First-principles data

When K2SrIn7 (space group Cmcm) is calculated with r²SCAN, the density of states at the Fermi energy is 0.24 per eV per atom. We ran r²SCAN on LaIrAsF (space group P4/nmm) and found that its density of states at the Fermi energy is 0.14 per eV per atom. We ran r²SCAN on GaCu<sub>2</sub>Rh<sub>5</sub>B<sub>2</sub> (space group P4/mbm, tetragonal) and found that its density of states at the Fermi energy is 0.50 per eV per atom. We ran r²SCAN on RhPdNiS<sub>4</sub> (space group Imma, orthorhombic) and found that its density of states at the Fermi energy is 0.47 per eV per atom.